Simulation summary

C9H12N2O4 in P21; r2SCAN+rVV10; electron effective mass m* 5.10 m_e
Sr3TiTa2O9 in C2/m; r2SCAN+U; nearest-neighbour Ta–O distance 1.95 Å; nearest-neighbour Ti–O distance 1.99 Å; nearest-neighbour Sr–O distance 2.79 Å
rock-salt GdTe, 155Gd Mössbauer resonance; r2SCAN+rVV10; gadolinium isomer shift δ_IS (rel. to source in SmPd3 matrix) 0.74 mm/s; quadrupolar coupling constant at the Gd nucleus -0.32 mm/s; zz component of the Gd electric-field-gradient tensor in its principal axis system -0.72 ×10²¹ V/m²; (V_xx − V_yy)/V_zz at the Gd site 0.00
HfSe4Br2Cl4 in P-1; r2SCAN+rVV10; calculated energy gap 1.47 eV
Rb2AgNp3O12 in R-3m; r2SCAN shifted to the HSE06 gap + SOC; calculated absorption onset relative to the band gap 0.26 eV; photon energy hν at the 10 per micron onset of direct absorption 2.93 eV; α_dir(589 nm) 0.00 per μm; ideal PCE at 0.5 μm absorber thickness (direct transitions only) 15.0 %
C15H11ClO in P-1; r2SCAN+rVV10; bulk modulus 13 GPa
YZrIn2 in Cmmm; r²SCAN; net spin moment 0.00 μB per atom
C13H14O6 in P-1; r2SCAN+rVV10; mean Bader effective charge Q_B of C 0.45 e; mean Bader effective charge Q_B of H 0.10 e; mean Bader effective charge Q_B of O -1.20 e
CaLaIr4Si4 in P4/mmm; r²SCAN; bulk modulus 153 GPa
Co4Zn5 in I4/mmm; r²SCAN; formation enthalpy 0.00 eV/atom
Y3Pt4Ge13 in R3c; r²SCAN; average volume per atom 18.5 Å^3/atom
BaZnGaGe2 in I-4m2; r²SCAN; Im ε_inter at ħω = 0.5 eV 13; Im ε_inter at ħω = 0.75 eV 29; Im ε_inter at ħω = 1 eV 32; Im ε_inter at ħω = 1.25 eV 28; Im ε_inter at ħω = 1.5 eV 24; Im ε_inter at ħω = 2 eV 30